Calculated properties

| crystal | space group | system | functional | result |
|---|---|---|---|---|
| Gd(SO4)Cl | P21/c | - | r²SCAN | elastic stiffness C11 119 GPa; elastic stiffness C12 49.3 GPa; elastic stiffness C13 19.3 GPa; elastic stiffness C22 164 GPa; elastic stiffness C23 48.1 GPa; elastic stiffness C33 119 GPa |
| MoSc2K3O6 | C2/m, #12 | - | r2SCAN+U | energy offset ΔE to the next same-spin valence band 0.07 eV |
| SnAu3Mg2Sr3 | Amm2, #38 | - | r²SCAN | abs. cross section per particle volume (small sphere in water, 400–700 nm) 28 μm²/μm³; abs. cross section per particle volume (small sphere in water, 700–1350 nm) 6.3 μm²/μm³ |
| Al8Zn3Ca3 | Immm, #71 | - | r²SCAN | first-neighbor distance r(Zn–Al) 2.59 Å; Al–Al nearest-neighbor distance 2.68 Å; first-neighbor distance r(Ca–Zn) 3.14 Å; first-neighbor distance r(Ca–Al) 3.16 Å |
| Pt2LaAs2 | P4/nmm, #129 | - | r²SCAN | abs. cross section per particle volume (small sphere in water, 400–700 nm) 16 μm²/μm³; abs. cross section per particle volume (small sphere in water, 700–1350 nm) 7.4 μm²/μm³ |
| inverse Heusler CoFe2Ti | - | - | r²SCAN | ε″ (interband, 3 eV) 19; ε″ (interband, 5 eV) 7.2 |
| NbV2Sb | Ama2 | - | r²SCAN | formation energy per atom -0.26 eV/atom |
| PtAcI | P-3m1, #164 | - | r2SCAN+rVV10 | calculated smallest direct gap 1.08 eV; bandgap calculated with spin–orbit coupling (SOC) 0.90 eV |
| epsilon-SnAg3 | - | 119Sn nuclear gamma resonance (NGR) spectrum | r²SCAN | isomer shift at Sn nuclei (CaSnO3 or SnO2 standard) 2.12 mm/s; quadrupole splitting ΔEQ of Sn -0.08 mm/s; main component Vzz of the EFG tensor at Sn 0.99 ×10²¹ V/m²; asymmetry parameter η of the Sn EFG tensor 0.28 |
| ZnPt5Sc4 | P4/mmm, #123 | - | r²SCAN | first-neighbor distance r(Pt–Zn) 2.71 Å; first-neighbor distance r(Sc–Pt) 2.78 Å |
| GaLiNa2As2 | Cmce, #64 | - | r²SCAN | elastic stiffness C11 66.9 GPa; elastic stiffness C12 18.0 GPa; elastic stiffness C13 28.1 GPa; elastic stiffness C22 67.6 GPa; elastic stiffness C23 20.0 GPa; elastic stiffness C33 68.8 GPa |
| C12H14CdN4O7S | Cc, #9 | - | r2SCAN+rVV10 | electron effective mass at 4° from the a axis 6.0 m_0; me* at 4° from the ab-plane normal 42 m_0 |
| AgCs2I5 | Fmmm, #69 | - | r2SCAN+rVV10 shifted to the HSE06 gap | n∞ 2.51; high-frequency relative permittivity 6.30; Δn (long-wavelength limit) 1.642; Δn at 589 nm 1.227; E_onset (direct absorption, α = 1/μm) 1.79 eV; calculated absorption edge offset above Eg 0.04 eV |
| CoY6S4 | Cmcm, #63 | - | r²SCAN | volume per atom 22.6 A^3/atom |
| IrAlLi4O6 | C2, #5 | - | r²SCAN | avg. Bader charge (Li) 0.90 e; avg. Bader charge (Al) 2.58 e; avg. Bader charge (Ir) 1.96 e; avg. Bader charge (O) -1.36 e |
| Ti4O3F9 | C2, #5 | - | r2SCAN+U | effective mass of electrons along the crystallographic b axis 2.2 m_0; electron effective mass along a direction 11° from [101] 2.3 m_0; electron effective mass along a direction 13° from [10−1] 3.0 m_0 |
| SnFe2MgO6 | R3, #146 | - | r2SCAN+U | Fe 3d PDOS per atom integrated over occupied states 5.7; DOS-weighted average of E − E_VBM over occupied Fe 3d states -5.47 eV; Sn 5s PDOS per atom integrated over occupied states 0.6; DOS-weighted average of E − E_VBM over occupied Sn 5s states -6.48 eV; Sn 5p PDOS per atom integrated over occupied states 0.9; DOS-weighted average of E − E_VBM over occupied Sn 5p states -4.09 eV |
| PaLiBr5 | C2/c, #15 | - | r2SCAN+rVV10 | electron effective mass for density of states calculations 18 m_0; effective conduction band density of states (300 K) 1.9e+21 cm⁻³; energy difference from the first conduction band to the next with the same spin 0.11 eV; m*_DOS,h 29 m_0; 300 K effective density of valence-band states NV 3.9e+21 cm⁻³; energy offset ΔE to the next same-spin valence band 2.10 eV |
| Zn8Sc3Y | P3m1, #156 | - | r²SCAN | Y 4d PDOS per atom integrated over occupied states 2.9; occupied Y 4d band center relative to the Fermi level -2.06 eV; Sc 3d PDOS per atom integrated over occupied states 2.1; occupied Sc 3d band center relative to the Fermi level -1.51 eV; Zn 3d PDOS per atom integrated over occupied states 9.9; occupied Zn 3d band center relative to the Fermi level -7.43 eV |
| C19H14F2O5 | P-1, #2 | - | r2SCAN+rVV10 | avg. Bader charge (C) 0.32 e; avg. Bader charge (H) 0.07 e; avg. Bader charge (O) -1.15 e; avg. Bader charge (F) -0.66 e |
| K4MnRu4(CO3)8·8H2O | P-1 | - | r2SCAN+U+rVV10 | magnetic moment per atom 0.17 μB/atom |
| Ni2AlSi | P21 | - | r²SCAN | lightness in the CIE L*a*b* color space 78; CIE 1976 a* coordinate -1; b* (CIELAB color) 0.00; C* 1 |
| VNaP2S6 | Fdd2, #43 | - | r²SCAN | main component Vzz of the EFG tensor at Na -0.30 ×10²¹ V/m²; asymmetry parameter η of the Na EFG tensor 0.24; abs(CQ) for Na 0.762 MHz; maximum sodium nuclear quadrupole resonance (NQR) frequency 0.385 MHz; main component Vzz of the EFG tensor at V 6.39 ×10²¹ V/m²; asymmetry parameter η of the V EFG tensor 0.50 |
| Pu2AgK3O9 | P-3m1, #164 | - | r2SCAN+U | K 3p PDOS per atom integrated over occupied states 6.0; DOS-weighted average of E − E_VBM over occupied K 3p states -12.24 eV; Ag 4d PDOS per atom integrated over occupied states 9.6; DOS-weighted average of E − E_VBM over occupied Ag 4d states -2.08 eV; Pu 6d PDOS per atom integrated over occupied states 1.6; DOS-weighted average of E − E_VBM over occupied Pu 6d states -3.85 eV |